First-principles data

Cu2S in I41/amd, Cl substituting for S, under +0.75% of biaxial strain in the (001) plane, 1 in 8 by DFT-PBE => average DOS within approximately ±0.4 eV of the Fermi level 0.137 states/eV per atom
Al3In2PAs4 in Imm2 by DFT-PBEsol => unit-cell edge length a 4.093 angstrom, unit-cell parameter b 4.104 angstrom, lattice constant c 28.94 angstrom, density ρ 4.381 g/cm³, mean NN distance 2.475 angstrom, closest atom–atom distance 2.404 angstrom